Computed values

| Crystal | Case | Functional | Remark | Change in the barrier to electrons at the gate electrode (positive when the effective work function goes up) [eV] |
|---|---|---|---|---|
| oxygen interstitial in a TiN(111)/amorphous HfO2/TiN(111) sandwich with 5.2 additional oxygen atoms per nm² | depth in electrode 2.5 Å (from interface 1), sheet density 8.6×10¹³ cm⁻² | LAK | one site in one model; only metastable here; includes a wider rearrangement of the stack; only its sign was checked against measurements | -0.03 |